Calculated properties

Si3GeS4Se4 (P1)
functional: DFT-PBEsol
ΔHf: -0.47 eV per atom

Hf2Nb2In (I4/mmm, no. 139)
functional: hybrid DFT (HSE06)
ΔHf: -0.15 eV per atom

KSe8 (I-4m2, no. 119)
functional: MS-B86bl
ΔHf: -0.08 eV per atom

SrMg2F6 (P-31m)
functional: r2SCAN+D3(BJ)
ΔHf: -3.97 eV per atom

A15 Nb3Pt
functional: LAK
remark: doubtful: it includes the strain energy of another functional's geometry
ΔHf: -0.47 eV per atom

Hg3MgSeTe3 (Pmm2)
functional: DFT (LDA)
remark: doubtful: it includes the strain energy of another functional's geometry
ΔHf: -0.32 eV per atom

ordered Zr1.5Ti1.5Te2 (Amm2, no. 38)
functional: r2SCAN+D3(BJ)-ATM
ΔHf: -0.72 eV per atom

SrCaPb2TeSeS2 (Pm, no. 6)
functional: r2SCAN-L
ΔHf: -1.39 eV per atom

Ti3S2Se2Te2 (P3m1, no. 156)
functional: r2SCAN+D3(BJ)
ΔHf: -1.24 eV per atom

WMo3Se4Te4 (P3m1, no. 156)
functional: rVV10
ΔHf: -0.32 eV per atom

ordered P2Se0.5S0.5 (P-1, no. 2)
functional: r2SCAN+D3(BJ)
ΔHf: -0.03 eV per atom

In3As2N (Cmc21)
functional: PBEsol+D3(BJ)
remark: doubtful: it includes the strain energy of another functional's geometry
ΔHf: -0.12 eV per atom

HfTiTaN3 (I4mm)
functional: SG4
ΔHf: -1.60 eV per atom

Ca3MgPAsI2 (Pm)
functional: DFT-PBEsol
ΔHf: -1.35 eV per atom

NiAl4Si (P4/mmm, no. 123)
functional: DFT (r2SCAN)
ΔHf: -0.25 eV per atom

TaNb2C2 (Immm)
functional: SOGGA
ΔHf: -0.65 eV per atom

SrAg2Se2 (P-3m1, no. 164)
functional: vdW-DF-C09
ΔHf: -0.91 eV per atom

ordered RhIn0.2Al0.8 (P4/mmm, no. 123)
functional: optB86b-vdW
remark: doubtful: it includes the strain energy of another functional's geometry
ΔHf: -0.94 eV per atom

Au2HgGeS2Te2 (C2, no. 5)
functional: PBEsol+D3(BJ)
ΔHf: -0.07 eV per atom

La3P2S (P-3m1, no. 164)
functional: PBEsol+D3(BJ)
ΔHf: -1.87 eV per atom

Ru2O2IBr3 (P1)
functional: DFT (LDA)
ΔHf: -1.11 eV per atom

VRh (Cmmm)
functional: BEEF-vdW
remark: doubtful: it includes the strain energy of another functional's geometry
ΔHf: -0.36 eV per atom

ScTlGeI6 (P312)
functional: DFT (r2SCAN)
ΔHf: -1.06 eV per atom

CaAl2Bi2 (R-3m, no. 166)
functional: DFT (r2SCAN)
ΔHf: -0.34 eV per atom